Calculated properties

At the r2SCAN level, HfTaAl4 (F-43m) shows a NN Al–Al separation of 2.58 Å, a Hf–Al nearest-neighbor distance of 3.03 Å and a Ta–Al nearest-neighbor distance of 3.03 Å. At the r2SCAN level, Ni2InSn2 (Pmmn) shows an ε_1 at 633 nm of -8.2 and an ε″(633 nm) of 25. According to r2SCAN, FeRhIr2 (Pmm2) has a magnitude of m_s(Fe) with SOC of 3.18 μB and a magnitude of m_s(Rh) with SOC of 0.18 μB. At the r2SCAN level, TlCu2SnF8 (P-1) shows a convex hull distance ΔE_hull of 79 meV/atom, an energy of cohesion of 3.78 eV atom⁻¹, a theoretical density of 5.47 g/cc and a heat of formation with spin-orbit effects included of -2.078 eV atom⁻¹. At the r2SCAN level, Pd7SnP2 (I4/mmm) shows an ε_1 at 633 nm of -5.4 and an ε″(633 nm) of 17. At the r²SCAN+rVV10 level, Na2TlBiSe4 (P2/m) shows a convex hull distance ΔE_hull of 19 meV/atom, an energy of cohesion of 3.00 eV atom⁻¹, a theoretical density of 6.27 g/cc and a heat of formation with spin-orbit effects included of -0.707 eV atom⁻¹. At the r²SCAN+U level, TlSr2MnO5 (P4/mmm) shows a density of states effective mass for electrons of 1.0 mₑ, an effective density of states in the conduction band at 300 K of 2.6e+19 cm^-3, an E(next same-spin CB) − E(lowest CB) of 0.05 eV, an effective mass (holes) of 2.5 mₑ, a hole density-of-states effective mass of 7.4 mₑ and a N_v at 300 K of 5e+20 cm^-3. At the HSE06 level, RuSbO4 (P2/c) shows a computed E_g (direct) of 1.95 eV. According to r2SCAN, YSc2Ag2 (P4/mbm) has a NN Ag–Ag separation of 2.93 Å, a Sc–Ag nearest-neighbor distance of 2.95 Å and an Y–Ag nearest-neighbor distance of 3.16 Å. At the r2SCAN level, LaNi4Ir (Cmmm) shows a μ_0M of 0.22 T and a Fermi-level spin polarization of -23 %. According to r²SCAN+U+rVV10 shifted to the HSE06 gap, NiV2F12 (P-1) has a lowest photon energy with direct absorption coefficient α_dir ≥ 1 μm⁻¹ of 3.40 eV, a computed absorption threshold measured from the band-gap energy of 0.09 eV, a lowest photon energy with direct absorption coefficient α_dir ≥ 10 μm⁻¹ of 3.55 eV, a direct contribution to the absorption coefficient at 589 nm of 0.00 per μm and a maximum theoretical PV efficiency for a 0.5-micrometer-thick absorber (direct absorption only) of 1.7 %. At the r2SCAN level, Ni2Pt2GeSi (P4mm) shows a ρ × λ (worst axis) of 34.0 ×10⁻¹⁶ Ω m².